Calculated properties

compound; symmetry; system; observed; functional; result
CsCdBr2Cl; P4/mmm; -; -; r²SCAN; formation enthalpy -1.58 eV per atom
intermetallic Zr6ReOs2; I4/mcm; (103) face; -; r²SCAN; electron work function 3.90 eV
bismuth antimonide (Bi2Sb); I4/mmm; -; -; r2SCAN+rVV10; net spin moment 0.00 μ_B/atom
zinc nickel oxide (ZnNiO2); P4/mmm; -; -; r2SCAN+U; incompressibility 203 GPa
HfTa5C5; C2/m; -; -; r²SCAN; formation enthalpy -0.76 eV per atom
Li2Nb5Pd; P4/nmm; -; -; r²SCAN; formation enthalpy -0.10 eV per atom
Na3MgAs; P4/nmm; -; -; r²SCAN; "calculated density 1.91 g/cm³; energy relative to competing phases 22 meV per atom; cohesive energy per atom 2.02 eV per atom; density of states at the Fermi level 0.22 per eV per atom"
pyrochlore Y2Zr2O7; -; -; Y2Zr2O7 (Fm-3m): formation enthalpy = -985.18 kcal/mol (298 K); HSE06; formation enthalpy -3.63 eV per atom